According to DFT-r2SCAN, orthorhombic MoVTi2N2 [Imm2] (uniaxial strain ∥ [001]: -2%) has a longest Ti bond length in the first coordination shell of 2.134 Å and an average Poisson strain of 0.522 %.
According to PET-OMAD-S (machine-learned potential), tetragonal AlGa2BAs4 [P-42m] has a Hill shear modulus of 41.72 GPa, a Young's modulus E in the Hill approximation of 105.6 GPa, a C11 of 117.6 GPa, a C12 of 55.94 GPa, a C13 of 54.89 GPa and a C33 of 110.7 GPa.
According to DFT-PBEsol, cubic Al3BN4 [P-43m] has a lowest zone-center optical phonon frequency (negative if imaginary) of 331.4 1/cm, an average electronic part of the relative permittivity of 4.893, a directionally averaged long-wavelength refractive index of 2.212 and a signed birefringence (nε − nω) of 0.000.
According to r2SCAN+rVV10, GeSSe [P-3m1] has a lowest zone-center optical phonon frequency (negative if imaginary) of 26.31 1/cm.
At the SCAN+rVV10 level, monoclinic ordered Ag2Si0.5Ge0.5S3 [Cm] (remark: doubtful: it includes the strain energy of another functional's geometry) shows a formation energy per atom of -0.36 eV atom⁻¹.
According to PET-OMat-S (machine-learned potential), tetragonal ZnLa3N [P4/mmm] (remark: without LO-TO splitting) has a highest phonon wavenumber at q = 0 (without LO–TO splitting) of 316 1/cm.
According to PET-OMat-S (machine-learned potential), rhombohedral ZnCuPdLa [R3m] (biaxially strained by -2.4% in the (11-20) plane) has an average volume per atom of 19.8 Å3/atom.
According to DFT-HSE06, orthorhombic SnAlLa2 [Amm2] has an average volume per atom of 30.9 Å3/atom.